First-principles data

1. α-gallium nitride, (S(N)–N(i)) defect complex: HSE06 (remark: S_N–N_i(+4) has rearranged away from the named sites; S_N–N_i(+4) may not be converged) metastable (4+/3+) CTL above the VBM 0.58 eV, metastable (4+/3+) CTL below the CBM 2.62 eV
2. Sc2CuAu(111) surface (Fm-3m), top layer Cu, then Sc and, on the other side, top layer Sc, then Au: r2SCAN average surface energy 1.41 J/m2, mean surface stress (fxx + fyy)/2 (tension positive) 1.2 N/m
3. Ac4PtSe3 (Cmmm), neutral Pt vacancy, Pt-rich: r²SCAN+rVV10 formation energy before geometry optimization 2.98 eV, net magnetic moment change Δμ 0.0 μ_B
4. Fe3O4 (Imma), (110) surface, ending in half a plane of Fe over Fe2O4: r2SCAN surface energy γ 1.16 J/m2
5. RhSbS3 (Pnma), Vac(Sb) center, in the growth that favours it most: r²SCAN with HSE06 band edges (remark: further charges may be stable) defect formation energy at mid-gap 1.01 eV
6. AgIn2AsS2 (I-4m2), Vac(In) center, in the growth that favours it most: r²SCAN+rVV10 with HSE06 band edges (remark: further charges may be stable) defect formation energy of the +1 charge state for EF at the valence band edge 2.11 eV, defect formation energy of the -1 charge state for EF at the valence band edge 3.28 eV, defect formation energy of the -3 charge state for EF at the valence band edge 4.94 eV
7. wurtz-stannite AgCd2GaS4, Vac(S) center, site 4b at 0.23 0.67 0.61: HSE06 (remark: further charges may be stable) (2+/0) CTL above the VBM 1.19 eV, (2+/0) CTL below the CBM 1.03 eV
8. CaCuSF (P4/nmm), Vac(F) center: DD-RSH-CAM (remark: further charges may be stable) (+/0) CTL above the VBM 2.65 eV, (+/0) CTL below the CBM 1.17 eV
9. potassium pentafluoroaluminate(101) surface (P4/mmm), top layer a half layer of KF, then 2 F, from the bulk band edges: HSE06 E_vac − E_CBM 0.28 eV
10. cubic zinc telluride, (Cl(Te)–Cl(Te)) defect complex: r2SCAN metastable (2+/+) CTL above the VBM 1.23 eV
11. ScMgCo4(110) surface (F-43m), top layer a half layer of Co, then ScMgCo2: r2SCAN surface energy γ 2.07 J/m2
12. W0.25Nb0.75S2 (R3m), random alloy: r²SCAN+rVV10 (remark: The cell didn't keep the structure that is given, since the atoms of one kind of site moved 0.49 Å together, its atoms lie 0.40 Å (rms) from their sites and it was strained by 18%, so its values are those of a distorted form) ΔE_mix 7.6 meV/atom, interaction parameter Ω 0.122 eV per shared site, mass per unit volume 5.18 g/cm3, unit-cell volume increase over the Vegard value 4.1 %